Calculated properties

- Ba4FeTaO8 (Cmmm), at 300 K: r2SCAN+U cubic-to-harmonic force ratio in percent at classical thermal displacements 15, four-phonon scattering as a percentage of all scattering of heat-carrying phonons 6, 100 × κC/(κP + κC) 8
- cubic W₇Ta (Im3̄m): r2SCAN plasma frequency 7.0 eV, root mean square electron velocity on the Fermi surface 0.94 ×10⁶ m/s, electron–phonon coupling-weighted log-average phonon energy ħω_log 19 meV, ħω̄_2 20 meV, EPC constant λ × second moment of the phonon energy ⟨ω²⟩ 83 meV², phonon energy at 50% of the integrated e-ph coupling strength λ 20 meV